At the ωB97M-V/SMD//B3LYP-D4 level, the third intermediate in the aqueous cleavage of the Si-Ge bond of SiH-Ge at a corner of a ten-atom cage cut from silicon and capped with H, as on a (111) face, with Si elsewhere (a cluster model of SiGe) by F⁻ (3 further explicit waters, etchant at 1 mol/L, associative path; at this point: with the bond broken and a new group on the center) shows an IAO net charge q(Si) of the central atom of 0.74 e and a partial charge on the leaving germanium from intrinsic atomic orbital analysis of -0.40 e.
At the rev-vdW-DF2//r2SCAN+rVV10 level, the etch step I2(g) → I (on its neighbour I) + I (on the site's own Ge), with the surface's Ge-I parted (the first reaction of I2 near the Ge-Ge back bond of (*Ge)GeI3; once the site has reacted with 2 HI) on Ge(111), with one H on each top Ge atom (1.25 nm² cell) (remark: not checked against measurements) shows a reactant adsorption energy before reaction (negative means binding) of -0.70 eV and a ΔE from the separated reactants to the product of -0.68 eV.
At the rev-vdW-DF2 level, the reaction SiH2Cl2* → SiH2Cl* + Cl* on Si-terminated NiSi2(111) precovered with 7.8 CO per nm² (1.15 nm² cell) (remark: this method missed its lab check on clean surfaces' barriers; the surface itself rearranges; the layer rearranges into a lower form than its reference; an adsorbed state may be short-lived; the layer has a lower arrangement that the search missed; counts from the reactant's rearranged layer; the top may be too high, as its layer is in a higher form than the reactant's; the layer is metastable) shows an activation energy (Ea) relative to the adsorbed reactant state of 0.77 eV.
According to r2SCAN+rVV10, a shorted capacitor of polar (Pca21) HfO2 (001) between Ti-ended TiN(111) electrodes (8 cation planes thick, rock-salt TiN strained to fit the film, abrupt single-domain model, polarization counted from cubic fluorite, with 1/2 O removed and 1/2 F added for each outermost cation at its top interface, polarized away from the top interface, at the interface that the polarization points toward) (remark: not checked against measurements) has a distance along the interface normal from the film's last cations to the 1st electrode layer of 2.60 Å, an electrode rumpling (first atomic layer) of 0.25 Å, a net Bader charge on the half of the electrode adjacent to the interface of 4.00 e/nm², a mean Bader charge on the outermost oxygen atoms of the film of -1.34 e and a Δz_max of the film's O beyond its outermost cations of 1.39 Å.
According to DD-PBE0 on HSE06 geometries, a Ti_Hf-Ba_Hf pair in monoclinic hafnium dioxide in No. 14 (charge -1, spin 1/2, about C1 symmetry, nucleus: Ba with 8 O at 2.37 to 3.14 Å, part of the defect, 4.39 Å from the atom with the most spin) (remark: this charge is never the stable one) has a ¹³⁷Ba quadrupole coupling constant CQ of -116 MHz and an atomic spin population (Voronoi partitioning) of 0.012 electrons.
At the DD-PBE0 on HSE06 geometries level, Ag_Ga in gallium(III) nitride (charge 0, spin 1, about Cs symmetry, nucleus: Ga with 4 N at 1.92 to 1.95 Å, 3.85 Å from the atom with the most spin, mean of 2 alike) (remark: the isotropic part lacks core polarization) shows an isotropic hf interaction constant a of ⁶⁹Ga of -9.12 MHz and an anisotropic part (A∥ − a_iso)/2 of the ⁶⁹Ga hyperfine interaction of 1.18 MHz.
According to LAK on r2SCAN geometries, an In atom (bonded to 5 O; 3.15 Å from the defect) at an O vacancy with one H 3.7 Å away (charge -1; as H on metal; the missing O was bonded to 3 In; the metals nearest to the vacant site are In at 1.9 Å, In at 2.0 Å, In at 2.4 Å, In at 2.7 Å and Zn at 4.0 Å) in amorphous InZnO_x (In/Zn = 5/1) (remark: such values missed their lab check, which had only other elements; a learned potential made the glass; the structure isn't a minimum in HSE06; it may ionize in a larger cell; metals trap two of the electrons, and in HSE06 such forms are almost never as stable as charge +1) has a QCC C_Q for In-115 of 309 MHz.
At the DD-PBE0 on HSE06 geometries level, an Y_La-N_O pair in hexagonal lanthanum(III) oxide (charge 0, spin 1/2, on the O site with 6 La at a mean 2.73 Å, about Cs symmetry, nucleus: La with 6 O at 2.35 to 2.73 Å and 1 N at 2.87 Å, 2.87 Å from the atom with the most spin) (remark: the isotropic part lacks core polarization) shows an isotropic part of the ¹³⁹La hyperfine tensor of -13.1 MHz and an anisotropic ¹³⁹La hyperfine coupling constant b (A∥ = a + 2b) of 2.77 MHz.